| Compound | System | Theory | Remark | Result |
|---|---|---|---|---|
| Q³ α-cristobalite SiO2(101) surface (4.9 SiOH nm⁻²) | band of the O-H stretch of weakly hydrogen-bonded OH bonded to Si (one mode per cell) at the reacting site before the step O-Ru(EtCp)* + N2H4 → O-Ru(NHNH2)* + EtCpH (earlier: Ru(EtCp)(dmpd) binds at O-H and loses dmpd as Hdmpd; dmpd = 2,4-dimethylpentadienyl), slab model with a cell area of 1.6 nm² | rev-vdW-DF2 | - | mean length of the stretching bonds 0.982 Å |
| AlN(10-10), with one OH on each top Al and one H on each top N | band of the O-H stretch of weakly hydrogen-bonded OH bonded to Al (one mode per cell) at the reacting site after the step O-H* + SiMe3(NMe2) → O-SiMe3* + HNMe2, 0.9 nm² cell | PBEsol | the product may have lower forms | mean length of the stretching bonds 0.974 Å |
| bare Ge(100), with buckled dimers (p(2×2)) | band of the Mo-O stretch of O bonded to Ge and Mo (one mode per cell) at the reacting site before the step MoO2Cl* → MoO2* + Cl* (earlier: MoO2Cl2 dissociates at its bond to Cl), 1.3 nm² cell | rev-vdW-DF2 | - | mean length of the stretching bonds 1.844 Å |
| dimerized Si(100) slab (2×1 reconstruction, one terminal H per dimer atom) | band of the N-C stretch of CH2 bonded to C and N (mixed with the N-C stretch of CH3 bonded to N; one mode per cell) at the reacting site after the step Si-H* + Hf(NEtMe)4 → Si-NEtMe* + HfH(NEtMe)3, slab model with a cell area of 1.2 nm² | r²SCAN+rVV10 | the product may have lower forms | mean length of the stretching bonds 1.460 Å; Cartesian force constant between the bond's two atoms (along the bond) 18.3 eV/Å²; share of the named motion in the band 43 % |
| (0001) surface of β-Si3N4 bearing 6.0 NH2 and 6.0 NH per square nanometer | band of the Si-N stretch of NH bonded to Hf and Si (one mode per cell) at the reacting site after the step N-H* + Hf(MeCp)2Me(OMe) → N-Hf(MeCp)2(OMe)* + CH4, slab model with a cell area of 1.5 nm² | r²SCAN+rVV10 | the product may have lower forms | mean length of the stretching bonds 1.722 Å; Cartesian force constant between the bond's two atoms (along the bond) 17.7 eV/Å²; share of the named motion in the band 50 % |
| Ru(0001) + 1/4 ML O (hcp hollows, 2×2) | band of the symmetric Si-C stretch of CH3 bonded to Si (one mode per cell) at the reacting site after the step SiMe3(NMe2) → SiMe3* + NMe2*, slab model with a cell area of 1.0 nm² | r²SCAN+rVV10 | the product may have lower forms | mean length of the stretching bonds 1.861 Å; Cartesian force constant between the bond's two atoms (along the bond) 15.0 eV/Å² |
| clean (110) surface of molybdenum | band of the Ti-Cl stretch of Cl bonded to Mo and Ti (one mode per cell) at the reacting site after the step TiCl2* → TiCl* + Cl* (earlier: TiCl4 dissociates at its bond to Cl, then the fragment gives Cl to the face), slab model with a cell area of 1.1 nm² | r²SCAN+rVV10 | the product may have lower forms | mean length of the stretching bonds 2.328 Å; Cartesian force constant between the bond's two atoms (along the bond) 7.3 eV/Å² |
| clean (111) surface of rhodium | band of the C-H stretch of CH3 bonded to C (mixed with the C-H stretch of CH2 bonded to C and two Rh; the higher in wavenumber of 2 such; one mode per cell) at the reacting site before the step Et* + H* → C2H6 (earlier: C2H6 dissociates at a bond to H), slab model with a cell area of 1.0 nm² | rev-vdW-DF2 | - | mean length of the stretching bonds 1.106 Å |
| hydroxylated α-Al2O3(0001) (15.3 bridging OH/nm²) | band of the symmetric Si-C stretch of CH3 bonded to Si (one mode per cell) at the reacting site before the step O-SiMe3* + ZnEt2 → O-ZnEt* + SiMe3Et (earlier: SiMe3(NMe2) binds at O-H and loses NMe2 as HNMe2), slab model with a cell area of 1.4 nm² | PBEsol | - | mean length of the stretching bonds 1.887 Å |
| amorphous InGaZnO4 with a surface OH density of 6.9 nm⁻² | band of the In-O stretch of OH bonded to Al and In (mixed with the bend of OH bonded to Al and In; the lower in wavenumber of 2 such; one mode per cell) at the reacting site before the step O-H* + O-AlMe2* → (O)2AlMe* + CH4 (earlier: AlMe3 monomer binds at O-H and loses Me as CH4), slab model with a cell area of 1.2 nm² | PBEsol | one small patch, and a learned potential made the glass | mean length of the stretching bonds 2.179 Å |
| hydroxylated m-HfO2(-111) surface (OH coverage: 2.3 nm⁻² terminal, 2.3 nm⁻² bridging) | band of the Al-O stretch of OH bonded to Al and Hf (mixed with the rock of CH2 bonded to Al and C; one mode per cell) at the reacting site after the step O-H* + AlEt3 → O-AlEt2* + C2H6, slab model with a cell area of 1.3 nm² | PBEsol | the product may have lower forms | mean length of the stretching bonds 1.852 Å |
| one-third dissociated H2S monolayer on zinc-blende ZnS(110) (one molecule per surface Zn, fragments SH and H) | band of the free S-H stretch of hydrogen-bonded SH2 bonded to Zn (one mode per cell) at the reacting site before the step S-H* + HfCl4 → S-HfCl3* + HCl, slab model with a cell area of 1.2 nm² | rev-vdW-DF2 | - | mean length of the stretching bonds 1.361 Å |
| clean 2×1-reconstructed Si0.5Ge0.5(001) surface | band of the symmetric C-H stretch of CH3 bonded to Si (one mode per cell) at the reacting site after the step SiH3CH3(g) → SiH2CH3* + H* (at the two atoms of one dimer (bare Si and bare Si)), slab model with a cell area of 2.5 nm² | PBEsol | the product may have lower forms | mean length of the stretching bonds 1.103 Å |
| bare Ir(111) | band of the antisymmetric C-H stretch of CH3 bonded to Pt (6 modes per cell) at the reacting site after the step Pt(MeCp)Me3 → C9H15Pt* + H* (Pt(MeCp)Me3 dissociates at a C-H bond of the ring's methyl), 1.0 nm² cell | r²SCAN+rVV10 | the product may have lower forms | mean length of the stretching bonds 1.092 Å; Cartesian force constant between the bond's two atoms (along the bond) 30.7 eV/Å² |
| clean (110) surface of tungsten | band of the C-C stretch of CH bonded to two C and W (mixed with the bend of CH bonded to two C and W; bend of CH bonded to two C and two W; the 3rd highest in wavenumber of 3 such; one mode per cell) at the reacting site after the step aniline → NHPh* + H* (aniline dissociates at a bond to H), slab model with a cell area of 1.1 nm² | PBEsol | the product may have lower forms | mean length of the stretching bonds 1.459 Å |